r2SCAN+rVV10 run on freestanding (011)-oriented Hf0.5Zr0.5O2 thin film 8 cation layers thick, cut from the ferroelectric orthorhombic Pca2_1 phase, polar axis c, Hf and Zr in alternate planes, at -1.5% biaxial strain, bare (remark: not checked against measurements; it may have no barrier to the lower form; only metastable) finished: mean cation Bader charge Q_B in cation layer 7 from the positively polarised surface = 2.64 e, mean cation Bader charge Q_B in cation layer 8 from the positively polarised surface = 2.61 e